DFT results

At the GGA-PBEsol level, Hg2MgSTe2 (space group Cm) shows an isotropic shear modulus μ (Hill approximation) of 13.63 GPa, a polycrystalline Young's modulus (Hill) of 37.04 GPa, a νH of 0.359, an aggregate compressional wave velocity VP of 3.099 km/s, a transverse acoustic velocity vT in polycrystalline form of 1.453 km/s and a Debye temperature (elastic) of 155.8 K.
According to SevenNet-0 (machine-learned potential), tetragonal Pb3Si5 (space group I-42m) has an isotropic shear modulus μ (Hill approximation) of 7.64 GPa, a polycrystalline Young's modulus (Hill) of 21.68 GPa, an elastic constant C11 of 54.53 GPa, an elastic constant C12 of 38.60 GPa, an elastic constant C13 of 39.92 GPa and an elastic constant C33 of 54.59 GPa.
According to PET-OMAD-S (machine-learned potential), monoclinic ordered Zr1.5Ti1.5C2 (space group C2) has an isotropic shear modulus μ (Hill approximation) of 88.85 GPa, a polycrystalline Young's modulus (Hill) of 228.4 GPa, a νH of 0.285, an aggregate compressional wave velocity VP of 7.174 km/s, a transverse acoustic velocity vT in polycrystalline form of 3.930 km/s and a Debye temperature (elastic) of 548.8 K.
According to GGA-PBEsol, rhombohedral AsCsF6 (space group R-3m) has an isotropic shear modulus μ (Hill approximation) of 4.62 GPa, a polycrystalline Young's modulus (Hill) of 12.09 GPa, a νH of 0.310, an aggregate compressional wave velocity VP of 2.135 km/s and a transverse acoustic velocity vT in polycrystalline form of 1.121 km/s.
According to PET-OMAD-S (machine-learned potential), tetragonal BaGe2LaRh2 (space group P4mm) has an isotropic shear modulus μ (Hill approximation) of 25.98 GPa, a polycrystalline Young's modulus (Hill) of 67.94 GPa, an elastic constant C11 of 114.8 GPa, an elastic constant C12 of 38.40 GPa, an elastic constant C13 of 40.67 GPa and an elastic constant C33 of 72.10 GPa.
At the MACE-MPA-0 (machine-learned potential) level, orthorhombic Cu2S2Se2SiZn (space group Fmm2) shows an isotropic shear modulus μ (Hill approximation) of 26.47 GPa, a polycrystalline Young's modulus (Hill) of 70.33 GPa, a νH of 0.328, an aggregate compressional wave velocity VP of 4.764 km/s, a transverse acoustic velocity vT in polycrystalline form of 2.408 km/s and a Debye temperature (elastic) of 295.5 K.
According to PET-OMat-S (machine-learned potential), cubic Al8CuHg3 (space group Pm-3m) has an isotropic shear modulus μ (Hill approximation) of 22.80 GPa, a polycrystalline Young's modulus (Hill) of 61.71 GPa, a highest zone-center phonon frequency of the computed cell of 285.4 1/cm, a mixing energy relative to HgAl2 and CuAl2 in the Fm-3m structure of -9.982 meV/atom, a νH of 0.353 and an aggregate compressional wave velocity VP of 4.011 km/s.
According to MACE-MPA-0 (machine-learned potential), Al3P2As (space group I-4m2) has an isotropic shear modulus μ (Hill approximation) of 42.04 GPa, a polycrystalline Young's modulus (Hill) of 109.7 GPa, an elastic constant C11 of 159.2 GPa, an elastic constant C12 of 44.91 GPa, an elastic constant C13 of 76.21 GPa and an elastic constant C33 of 127.4 GPa.